DFT results

Crystal & Symmetry & Functional & Electron effective mass [m_e] \\
\hline
La$_{2}$NbO$_{5}$ & I4/m, no. 87 & DFT-r2SCAN & 0.33 \\
Cs$_{3}$NaSe$_{2}$ & Ibam, no. 72 & r2SCAN+rVV10 & 0.33 \\
Ba$_{3}$Ga$_{2}$(HPO$_{3}$)$_{6}$ & R$\bar{3}$, no. 148 & DFT-r2SCAN & 0.85 \\
Na2SnGeO4 & Pmn21 & DFT-r2SCAN & 0.68 \\
KNaTaCl$_{6}$ & P$\bar{3}$1c, no. 163 & r2SCAN+rVV10 & 5.60 \\
Cu2AlBS4 & I-4 & DFT-r2SCAN & 0.48 \\
MnSb$_{2}$F$_{8}$ & C2/m, no. 12 & r2SCAN+U+rVV10 & 1.10 \\
KSr$_{2}$SbCl$_{8}$ & P2/m, no. 10 & r2SCAN+rVV10 & 1.30 \\
LiSr$_{3}$IrO$_{6}$ & C2/c, no. 15 & DFT-r2SCAN & 19.00 \\
RbHgICl$_{2}$ & Pmmn, no. 59 & r2SCAN+rVV10 & 0.60 \\
FeGa2Cl8 & C2/c & r2SCAN+U+rVV10 & 29.00 \\
K$_{2}$LaPuO$_{4}$ & P2/m, no. 10 & DFT-r2SCAN & 4.30 \\